DFT results

Formula & Symmetry & Theory & Calculated direct band gap [eV] & Density [g/cm3] \\
\hline
CoFeO3 & R3c & r²SCANh & 2.74 & 5.89 \\